compound & space group & case & theory & remark & energy of formation [eV] \\
\hline
rock salt indium arsenide & Fm$\bar{3}$m & neutral In-on-As antisite, 32-atom supercell, In-rich conditions & MACE-MPA-0 (machine-learned potential) & - & 0.17 \\
Ge3As2P & C2/m & neutral Ge vacancy (next to 3 As and 1 Ge), 36-atom cell, from the pure elements & HSE06+D3(BJ) & doubtful: it includes the strain energy of another functional's geometry & 3.41 \\
monoclinic ZnSn$_{2}$PbS$_{4}$ & Cm & neutral vacancy on the Sn sublattice (3-fold site), pure-element reservoirs, 32-atom supercell & HSE06 hybrid DFT & - & 1.56 \\
tetragonal Bi$_{2}$Ca$_{4}$Sb & I$\bar{4}$2d & neutral vacancy on the Bi sublattice, pure-element reservoirs, 28-atom supercell & MS-PBEl & doubtful: it includes the strain energy of another functional's geometry & 0.56 \\